Ni12B3P (11-1) surface [Pm, monoclinic], no spin | PBEsol | γ_surf: 2.52 J m-2
PtGeTe (201) surface [P213, cubic] | r2SCAN+rVV10 | γ_surf: 1.20 J m-2
Li4MgTe3 [R-3m], (10-17) surface | r2SCAN+rVV10 | γ_surf: 0.42 J m-2
K2GaAlSn4 (10-1) surface [P21, monoclinic] | r2SCAN | γ_surf: 0.45 J m-2
Cs2Rb3KTa2O8 (41-50) surface [R3, rhombohedral] | r2SCAN | γ_surf: 0.27 J m-2
BeZnSn2As4 (114) surface [I-4, tetragonal] | r2SCAN | γ_surf: 0.83 J m-2
BeSiS3 [I-42d], (101) surface | r2SCAN+rVV10 (remark: may be polar) | γ_surf: 0.83 J m-2
Cr2B5 (01-11) surface [P-3m1, trigonal] | r2SCAN | γ_surf: 2.73 J m-2